DFT results

Formula, Space group, Case, Method, Remark, Result
ZnInGaO4, R3m, Pb on Zn's site, r2SCAN with HSE06 band edges, "spin-orbit coupling matters here, and is left out; the host's gap may be too narrow", (+2/+1) thermodynamic transition level above the valence band edge 1.91 eV; (+2/+1) thermodynamic transition level below the conduction band edge 1.12 eV; (+1/0) thermodynamic transition level above the valence band edge 2.20 eV; (+1/0) thermodynamic transition level below the conduction band edge 0.83 eV
AlOF → AlO + F (gas phase), -, -, r2SCAN-D4//ωB97X-D3(BJ), not checked against measurements, ΔE_diss(0 K) 5.80 eV